Calculated properties

With DFT (r2SCAN), we obtain for an In atom (neighbours O at 2.07, 2.12, 2.25, 2.25 and 2.35 Å; nearest metal Ga at 3.24 Å; 3.9 Å from the defect) at an O vacancy (charge +2; the missing O was bonded to 2 In and 1 Ga; nearest metals Ga at 2.0 Å, In at 2.5 Å, In at 3.0 Å, In at 3.2 Å and Ga at 3.4 Å) in a-InGaO (In:Ga = 3:1) (remark: not checked against measurements; a learned potential made the glass; includes a lasting rearrangement of the glass; without the cell's charged background, about 0.2 eV higher per unit of positive charge; with the core hole its sign may differ) an initial-state In 1s core-level binding energy shift relative to the In average in the defect-free film of 0.61 eV and an initial-state In 1s core-level binding energy shift relative to the same atom in the defect-free structure of 0.43 eV.

With DFT (r2SCAN), we obtain for an In atom (bonded to 6 O; 3.00 Å from the defect) at an O vacancy holding two H (charge 0; as two H on metals; the missing O was bonded to 3 In; nearest metals In at 2.1 Å, In at 2.2 Å, In at 2.2 Å, In at 3.0 Å and In at 3.4 Å) in non-crystalline In–Ga–Zn oxide with [In]:[Ga]:[Zn] = 4:1:1 (remark: not checked against measurements; a learned potential made the glass; with the core hole its sign may differ) an initial-state In 1s core-level binding energy shift relative to the In average in the defect-free film of 0.30 eV and an initial-state In 1s core-level binding energy shift relative to the same atom in the defect-free structure of -0.01 eV.

With DFT (r2SCAN), we obtain for an In atom (bonded to 5 O and 2 H; to 6 O without the defect; 2.04 Å from the defect) at an O vacancy holding two H (charge 0; as two H on metals; the missing O was bonded to 2 In and 2 Ga; nearest metals In at 1.9 Å, Ga at 2.1 Å, In at 2.1 Å, Ga at 2.9 Å and Ga at 3.4 Å) in amorphous In-Ga oxide (In:Ga = 2:1) (remark: not checked against measurements; a learned potential made the glass; includes a lasting rearrangement of the glass; with the core hole its sign may differ) an initial-state In 1s core-level binding energy shift relative to the In average in the defect-free film of 0.19 eV and an initial-state In 1s core-level binding energy shift relative to the same atom in the defect-free structure of 0.59 eV.

Calculations on an In atom (bonded to 6 O; 3.87 Å from the defect) (the higher in shift of 2 such) at an O vacancy with one H 5.5 Å away (charge +1; as H on metal; the missing O was bonded to 1 In and 2 Ga; the metals nearest to the vacant site are Ga at 1.8 Å, Ga at 2.1 Å, In at 2.3 Å, Ga at 2.8 Å and Ga at 3.3 Å) in non-crystalline In–Ga–Zn oxide with [In]:[Ga]:[Zn] = 2:3:1 with DFT (r2SCAN) (remark: not checked against measurements; a learned potential made the glass; without the cell's charged background, about 0.2 eV higher per unit of positive charge; with the core hole its sign may differ) yield an initial-state In 1s core-level binding energy shift relative to the In average in the defect-free film of 0.56 eV and an initial-state In 1s core-level binding energy shift relative to the same atom in the defect-free structure of 0.25 eV.

With DFT (r2SCAN), we obtain for an In atom (with a share of the trapped electrons; neighbours O at 2.08, 2.08 and 2.15 Å; nearest metal In at 2.97 Å; 2.36 Å from the defect) at an O vacancy holding one H (charge -1; as H on metal; the missing O was bonded to 4 In; nearest metals In at 1.7 Å, In at 2.4 Å, In at 2.4 Å, In at 2.8 Å and Zn at 3.4 Å) in a-InZnO (In:Zn = 5:1) (remark: not checked against measurements; a learned potential made the glass; metals trap two of the electrons, and in HSE06 such forms are almost never as stable as charge +1; without the cell's charged background, about 0.2 eV higher per unit of positive charge; with the core hole its sign may differ) an initial-state In 1s core-level binding energy shift relative to the In average in the defect-free film of 0.31 eV and an initial-state In 1s core-level binding energy shift relative to the same atom in the defect-free structure of 0.46 eV.

Calculations on an In atom (bonded to 5 O; to 6 O without the defect; 2.20 Å from the defect) at an O vacancy (charge 0; the missing O was bonded to 2 In and 2 Ga; nearest metals Ga at 1.5 Å, In at 1.8 Å, In at 2.2 Å, Ga at 2.5 Å and Ga at 3.7 Å) in a-InGaO (In:Ga = 1:2) with DFT (r2SCAN) (remark: not checked against measurements; a learned potential made the glass; with the core hole its sign may differ) yield an initial-state In 1s core-level binding energy shift relative to the In average in the defect-free film of 0.23 eV and an initial-state In 1s core-level binding energy shift relative to the same atom in the defect-free structure of 0.50 eV.

With DFT (r2SCAN), we obtain for an In atom (with a share of the trapped electrons; neighbours O at 2.12, 2.16, 2.24 and 2.26 Å; nearest metal In at 2.92 Å; 2.81 Å from the defect) at interstitial H (charge -1; as a hydroxyl; nearest metals Zn at 2.5 Å, Zn at 2.6 Å, Zn at 2.6 Å, In at 2.7 Å and In at 2.8 Å) in a-InZnO (In:Zn = 2:1) (remark: not checked against measurements; a learned potential made the glass; it may ionize in a larger cell; metals trap two of the electrons, and in HSE06 such forms are almost never as stable as charge +1; without the cell's charged background, about 0.2 eV higher per unit of positive charge; with the core hole its sign may differ) an initial-state In 1s core-level binding energy shift relative to the In average in the defect-free film of 0.46 eV and an initial-state In 1s core-level binding energy shift relative to the same atom in the defect-free structure of 0.21 eV.

With DFT (r2SCAN), we obtain for an In atom (bonded to 5 O and 1 H; to 6 O without the defect; 2.02 Å from the defect) at an O vacancy holding one H (charge -1; as H on metal; the missing O was bonded to 4 In; nearest metals In at 1.9 Å, In at 2.2 Å, In at 2.4 Å, In at 2.4 Å and In at 3.4 Å) in In2O3 in the amorphous state (remark: not checked against measurements; a learned potential made the glass; it may ionize in a larger cell; metals trap two of the electrons, and in HSE06 such forms are almost never as stable as charge +1; includes a lasting rearrangement of the glass; without the cell's charged background, about 0.2 eV higher per unit of positive charge; with the core hole its sign may differ) an initial-state In 1s core-level binding energy shift relative to the In average in the defect-free film of 0.01 eV and an initial-state In 1s core-level binding energy shift relative to the same atom in the defect-free structure of 0.25 eV.

Calculations on an In atom (bonded to 5 O; 2.91 Å from the defect) at interstitial H (charge -1; as H on metal; nearest metals Zn at 1.7 Å, Zn at 1.8 Å, In at 2.9 Å, Zn at 3.0 Å and Zn at 3.2 Å) in a-InZnO (In:Zn = 1:2) with DFT (r2SCAN) (remark: not checked against measurements; a learned potential made the glass; usually not the lowest form at this charge; without the cell's charged background, about 0.2 eV higher per unit of positive charge; with the core hole its sign may differ) yield an initial-state In 1s core-level binding energy shift relative to the In average in the defect-free film of 0.10 eV and an initial-state In 1s core-level binding energy shift relative to the same atom in the defect-free structure of 0.00 eV.

With DFT (r2SCAN), we obtain for an In atom (with a share of the trapped electrons; neighbours O at 2.15, 2.25, 2.37 and 2.55 Å; nearest metal In at 3.16 Å; 2.63 Å from the defect) at interstitial H (charge -1; as a hydroxyl; nearest metals In at 2.6 Å, Ga at 2.6 Å, In at 2.6 Å, In at 2.6 Å and Ga at 2.9 Å) in non-crystalline In–Ga–Zn oxide with [In]:[Ga]:[Zn] = 3:2:1 (remark: not checked against measurements; a learned potential made the glass; it may ionize in a larger cell; metals trap two of the electrons, and in HSE06 such forms are almost never as stable as charge +1; without the cell's charged background, about 0.2 eV higher per unit of positive charge; with the core hole its sign may differ) an initial-state In 1s core-level binding energy shift relative to the In average in the defect-free film of 0.26 eV and an initial-state In 1s core-level binding energy shift relative to the same atom in the defect-free structure of -0.18 eV.

With DFT (r2SCAN), we obtain for an In atom (with a share of the trapped electrons; neighbours O at 2.14, 2.17, 2.20, 2.27 and 2.49 Å; nearest metal Ga at 2.68 Å; 2.75 Å from the defect) at interstitial H (charge -1; as a hydroxyl; nearest metals Ga at 2.5 Å, In at 2.7 Å, In at 2.8 Å, In at 3.2 Å and Ga at 3.2 Å) in non-crystalline In–Ga–Zn oxide with [In]:[Ga]:[Zn] = 1:4:1 (remark: not checked against measurements; a learned potential made the glass; metals trap two of the electrons, and in HSE06 such forms are almost never as stable as charge +1; without the cell's charged background, about 0.2 eV higher per unit of positive charge; with the core hole its sign may differ) an initial-state In 1s core-level binding energy shift relative to the In average in the defect-free film of -0.26 eV and an initial-state In 1s core-level binding energy shift relative to the same atom in the defect-free structure of -0.13 eV.

Calculations on an In atom (bonded to 5 O; to 4 O without the defect; 2.92 Å from the defect) at interstitial H (charge -1; as a hydroxyl; nearest metals Ga at 2.3 Å, Zn at 2.4 Å, In at 2.9 Å, Zn at 3.1 Å and In at 3.3 Å) in non-crystalline In–Ga–Zn oxide with [In]:[Ga]:[Zn] = 2:1:2 with DFT (r2SCAN) (remark: not checked against measurements; a learned potential made the glass; the structure isn't a minimum in HSE06; metals trap two of the electrons, and in HSE06 such forms are almost never as stable as charge +1; includes a lasting rearrangement of the glass; without the cell's charged background, about 0.2 eV higher per unit of positive charge; with the core hole its sign may differ) yield an initial-state In 1s core-level binding energy shift relative to the In average in the defect-free film of 0.05 eV and an initial-state In 1s core-level binding energy shift relative to the same atom in the defect-free structure of 0.38 eV.